DFT results

## Nb5Mo4Cu (space group P4/mmm, no. 123), neutral Cu-on-Mo antisite defect (8-fold site), supercell of 40 atoms
r²SCAN results
density of states within about 0.4 eV of the Fermi level: 0.776 states/eV per atom

## Pt5AlSn (space group P4/mmm, no. 123), neutral Al-on-Sn antisite defect, vs. pure elements, 28 atoms/cell
WC results
remark: doubtful: it includes the strain energy of another functional's geometry
formation energy: -1.15 eV

## ordered Mg0.4Cd0.2Zn0.4Se (space group R3m, no. 160)
PBEsol results
calculated band gap: 1.09 eV

## Ba2Cu4GeSb3 (space group P-4m2, no. 115), neutral vacancy on the Cu sublattice (site 1 of 3), supercell of 30 atoms
HSE06 results
density of states within about 0.4 eV of the Fermi level: 0.326 states/eV per atom

## MgLa2YN (space group P4/mmm), neutral La vacancy, 30-atom cell, from the pure elements
r²SCAN results
formation energy: 2.24 eV

## Rh2Ni (space group Pmmn, no. 59)
MACE-MPA-0 (machine-learned potential) results
bulk modulus: 249 GPa

## Ti4TaV3C4 (space group R3m, no. 160), neutral vacancy on the vanadium sublattice, vs. pure elements, 24 atoms/cell
PBEsol results
formation energy: 3.96 eV

## ScTiN (space group Pnma), neutral N vacancy, 24-atom cell
r²SCAN results
density of states within about 0.4 eV of the Fermi level: 0.795 states/eV per atom

## Ir2Ni5Pt7Ag2 (space group I-42m)
HSE03 results
calculated band gap: 0.00 eV

## W2Mo5CrN8 (space group P3m1, no. 156)
optB86b-vdW results
remark: doubtful: it includes the strain energy of another functional's geometry
formation energy: -0.57 eV/atom

## Ir3B2 (space group Fdd2, no. 43), neutral N at an interstitial site, supercell of 30 atoms
r2SCAN+SOC results
density of states within about 0.4 eV of the Fermi level: 0.462 states/eV per atom

## ordered AgCl0.5Br0.5 (space group I-42d, no. 122), (1 1 0)-oriented surface, 6.4 Å thin film
PBEsol results
electron affinity: 4.28 eV